With DFT (PBE), we obtain for CsCl-type RuAl (uniaxial [001] strain of -2.4%) (remark: without LO-TO splitting) a highest phonon wavenumber at q = 0 (without LO–TO splitting) of 316 1/cm.
With DFT (r2SCAN), we obtain for AlB2-type ZrB<sub>2</sub> (P6/mmm, no. 191) (uniaxial [11-20] strain of +2.4%) (remark: without LO-TO splitting) a highest phonon wavenumber at q = 0 (without LO–TO splitting) of 768 1/cm.